Simulation summary

| Crystal | Space group | System | Theory | Remark | Result |
|---|---|---|---|---|---|
| α-alumina | R$\bar{3}$c | Cl-Zr pair (ClO–ZrAl), charge-state-specific ground-state geometry | HSE | the pair may not be bound; not checked against measurements | hydrostatic strain-induced shift in formation energy for charge state q = +2 at ΔV/V = -1.5%, with E$_{F}$ at the valence band maximum 510 meV; hydrostatic strain-induced shift in formation energy for charge state q = +2 at ΔV/V = +1.5%, with E$_{F}$ at the valence band maximum -501 meV; change in defect formation energy at -2% biaxial strain in the (001) plane for charge state +2, with the Fermi level at the VBM 1349 meV; change in defect formation energy at +2% biaxial strain in the (001) plane for charge state +2, with the Fermi level at the VBM -865 meV; change in defect formation energy at -1% strain under uniaxial stress along [100] for charge state +2, most favorable orientation, Fermi level at the VBM 208 meV; change in defect formation energy at +1% strain under uniaxial stress along [100] for charge state +2, most favorable orientation, Fermi level at the VBM -193 meV |
| adsorbate-free wurtzite-type ZnO(10$\bar{1}$0) | - | Cl atom (bonded to 2 Zn of the surface) of the adsorbed product of the step SiCl3* → SiCl2* + Cl* (earlier: Si2Cl6 dissociates at its bond to SiCl3; SiCl3 = trichlorosilyl), coverage 0.75 × 10¹⁴ cm⁻² | HSE06 ΔSCF on r2SCAN+rVV10 geometries | not checked against measurements; the product may have lower forms | E$_{B}$(Cl 2p3/2) − E$_{B}$(Cl 2p3/2, Cl bonded to Si in Si$_{2}$Cl$_{6}$ gas) -3.12 eV |
| a-In-Zn-O (cation ratio In:Zn = 5:1) | - | Zn atom (neighbours O at 1.97, 2.02, 2.04 and 2.11 Å; nearest metal In at 3.12 Å), pristine structure from quench run 5 | r2SCAN ΔSCF | not checked against measurements; a learned potential made the glass | Zn 2p binding energy relative to the average for zinc in the defect-free film 0.46 eV |
| interstitial Si near the interface of SiO2 on Si3N4 | - | 1.8 Å into the amorphous SiO2 from interface 1, bonded to 1 N + 2 O + 1 Si at charge +2, bonded to 2 O + 2 Si at charge 0 | r²SCAN | one site in one model; includes a wider rearrangement of the stack; the defect moves or rebonds away from this site; not converged with the cell's size; the same calculation in HSE06 missed its lab check | defect level (+2/0) above E$_{V}$ of a-Si$_{3}$N$_{4}$ 1.02 eV |
| Pd interstitial in a-Ti$_{38}$B$_{25}$N$_{37}$ | - | initially placed in the largest voids and relaxed, averaged over sites | RPBE on r2SCAN geometries | the same calculation in r2SCAN missed its lab check; a learned potential made the glass; other atoms move most in some hops; single hops understate the barrier to diffusion | lowest single-hop migration barrier 0.98 eV; dissolution energy at the saddle point of the lowest-barrier hop, relative to bulk Pd 1.80 eV |
| a shorted capacitor of wurtzite Al0.67Sc0.33N (0001) on Pt(111) and under Hf-ended HfN(111) | - | 8 cation planes thick, ordered alloy with zigzag chains of the rarer cation, fcc Pt and rock-salt HfN strained to fit the film, abrupt single-domain model, polarized away from the top interface | RPBE on r2SCAN+rVV10 geometries | the same calculation in HSE06 missed its lab check | electron injection barrier at the electrode from which the polarization points away 0.78 eV; n-type Schottky barrier with polarisation pointing towards the interface 2.03 eV; depth of the valence-band maximum below the electrode Fermi level (P away from the interface) 2.28 eV; E$_{F}$ − E$_{V}$ at the interface that the polarisation points towards 1.03 eV |
| Al/Rh-terminated RhAl(110) with one Rh atom 2.3 Å below the surface replaced by H | - | H in a side position in the vacancy, including vacancy formation | rev-vdW-DF2 | - | H height above the topmost atoms of the clean surface -2.10 Å; H offset from the lattice site 1.31 Å; H–Rh nearest-neighbour distance 1.65 Å; net Bader charge of H -0.42 e; maximum displacement of the host atoms 0.13 Å |
| a-In-Ga-O (cation ratio In:Ga = 1:2) | - | O atom (bonded to 1 In and 2 Ga; 2.81 Å from the defect) at an O vacancy holding one H (charge -1; as H on metal; the missing O was bonded to 3 Ga; nearest metals Ga at 2.0 Å, Ga at 2.0 Å, Ga at 2.6 Å, In at 3.2 Å and Ga at 3.3 Å) | r²SCAN | such values missed their lab check; a learned potential made the glass; metals trap two of the electrons, and in HSE06 such forms are almost never as stable as charge +1 | nuclear quadrupole coupling constant C_Q of ¹⁷O 5.64 MHz; quadrupole asymmetry parameter η 0.61 |